Calculated properties

Crystal  Symmetry  Theory  Remark  net magnetization [μB/atom]  experiment
Co2(PO4)(P2O7)  Amm2  r2SCAN+U  the magnetic order is undecided  0.00  -
La1 O4 Ru1 Sr1  I4mm, No. 107  r2SCAN meta-GGA  the magnetic order is undecided  0.14  -
Mn1 Na1 P1  P4/nmm, No. 129  DFT (PBE)  -  0.00  -
Bi1 Fe2 K1 O5  Cmc21, No. 36  HSE06+D3  -  0.00  -
tetragonal Nd2MoO6  I41/acd, No. 142  r2SCAN+rVV10  4f moments left out  0.00  -
Ce1 Mg2 Si2  P4/mmm, No. 123  DFT (PBE)  -  0.00  -
F7 Rb1 Y2  Cmmm, No. 65  r2SCAN meta-GGA  -  0.00  -
Bi2 Br1 O4 Tb1  P4/mmm, No. 123  DFT (PBE)  4f moments left out  0.00  -
Ta6W2Ir  R-3  r2SCAN meta-GGA  -  0.00  -
Ba1 Ca1 Pb1  P-62m, No. 189  r2SCAN meta-GGA  -  0.00  -
BaC2O4·H2O  C2/m, No. 12  r2SCAN+rVV10  -  0.00  -
C2 Ca1 O6 Pb1  R-3, No. 148  r2SCAN+rVV10  -  0.00  -
Ba3Nb2Tc2O12  P4/mmm  r2SCAN meta-GGA  -  0.00  -
Au1 La1 Pt1  P-62m, No. 189  r2SCAN+rVV10  -  0.00  -
Al4 Ni1 Sc2 Si3  P-3m1, No. 164  r2SCAN meta-GGA  -  0.00  -
LiTaO2F2  P4/nmm  r2SCAN+rVV10  -  0.00  -
Cu1 Ga8 Zr2  P4/mmm, No. 123  r2SCAN meta-GGA  -  0.00  -
Mg1 Mn1 S2  Pnnm, No. 58  r2SCAN+rVV10  -  0.00  -
Al1 Na1 O6 Pd2  C2, No. 5  r2SCAN+rVV10  -  0.00  -
CuCr2Se3Cl  Ima2  r2SCAN meta-GGA  -  0.86  CuCr2Se3Cl (spinel, Fd-3m): saturation moment per atom 0.629 μB
Co3 P1  Pnma, No. 62  r2SCAN meta-GGA  -  0.88  -
B1 O6 Rb1 Si2  Cc, No. 9  DFT (PBE)  -  0.00  -
Ir7 Ta1  Fmmm, No. 69  r2SCAN meta-GGA  -  0.00  -
Au1 Br3 Tl1  C2/m, No. 12  r2SCAN+rVV10  -  0.00  -
F1 Li4 N1  R-3m, No. 166  HSE06 hybrid DFT  -  0.00  -
Cs18 Cu7 O8 Te5  P1, No. 1  r2SCAN meta-GGA  the magnetic order is undecided  0.03  -
scheelite-type ZrSiO4  -  DFT (PBE)  -  0.00  -
Fe3 Ge2 Mn3 P1  P-62m, No. 189  r2SCAN meta-GGA  -  1.60  -
Li1 Mo3 N1 S5  Cm, No. 8  r2SCAN+rVV10  -  0.00  -
Mn3 Os1  Immm, No. 71  r2SCAN meta-GGA  -  0.00  -
Lu3 S4  Cmmm, No. 65  r2SCAN meta-GGA  -  0.00  -
I1 Ir1 Te1  C2/m, No. 12  r2SCAN+D4  -  0.00  -